| Compound | System | Method | Remark | Energy change from the stoichiometric interface (relative to O2 at 0 K, uncorrected) [eV per O added] |
|---|---|---|---|---|
| shorted Hf$_{0.5}$Zr$_{0.5}$O$_{2}$-based FeCAP (Pca21 phase, (111) orientation) with Ir(111) electrodes | 6 cation planes thick, ordered alloy, fcc Ir strained to fit the film, abrupt single-domain model, polarization counted from cubic fluorite, with 1 O added for each outermost cation at its top interface, polarized toward the top interface | RPBE on r2SCAN+rVV10 geometries | not checked against measurements; includes any change in the interface's reconstruction | -1.25 |